{"formula": "LaRuAsN", "sg": "P4/nmm", "xc": "r2SCAN meta-GGA", "La-5d N(EF) per eV per La atom": 0.33, "La-4f N(EF) per eV per La atom": 0.072, "Ru-4d N(EF) per eV per Ru atom": 0.52, "As-4s N(EF) per eV per As atom": 0.040, "As-4p N(EF) per eV per As atom": 0.088, "N-2p N(EF) per eV per N atom": 0.11}
{"formula": "Rh2PtB2", "sg": "Cc, monoclinic", "xc": "r2SCAN meta-GGA", "Rh-4d N(EF) per eV per Rh atom": 0.44, "Pt-5d N(EF) per eV per Pt atom": 0.21, "B-2p N(EF) per eV per B atom": 0.12}
{"formula": "LaAu2Ge", "sg": "P63/mmc", "xc": "r2SCAN meta-GGA", "La-5d N(EF) per eV per La atom": 0.84, "La-4f N(EF) per eV per La atom": 0.071, "Au-5d N(EF) per eV per Au atom": 0.11, "Ge-4s N(EF) per eV per Ge atom": 0.047, "Ge-4p N(EF) per eV per Ge atom": 0.62}
{"formula": "Na2Hf2ZrS6", "sg": "C2/m, monoclinic", "xc": "r2SCAN meta-GGA", "Hf-5d N(EF) per eV per Hf atom": 0.79, "Zr-4d N(EF) per eV per Zr atom": 1.22, "S-3p N(EF) per eV per S atom": 0.10}
{"formula": "Ag2Au4Sn3", "sg": "C2/m, monoclinic", "xc": "r2SCAN meta-GGA", "Ag-4d N(EF) per eV per Ag atom": 0.057, "Au-5d N(EF) per eV per Au atom": 0.080, "Sn-5s N(EF) per eV per Sn atom": 0.074, "Sn-5p N(EF) per eV per Sn atom": 0.52}
{"formula": "BaPd4As3", "sg": "P4/mmm, tetragonal", "xc": "r2SCAN meta-GGA", "Ba-5d N(EF) per eV per Ba atom": 0.31, "Pd-4d N(EF) per eV per Pd atom": 0.42, "As-4s N(EF) per eV per As atom": 0.031, "As-4p N(EF) per eV per As atom": 0.60}
{"formula": "RbTcCl6", "sg": "R-3m, rhombohedral", "xc": "r2SCAN+rVV10", "Tc-4d N(EF) per eV per Tc atom": 1.04, "Cl-3p N(EF) per eV per Cl atom": 0.25}
{"formula": "Y13Ag2", "sg": "P-1, triclinic", "xc": "r2SCAN meta-GGA", "Y-4d N(EF) per eV per Y atom": 1.06, "Ag-4d N(EF) per eV per Ag atom": 0.078}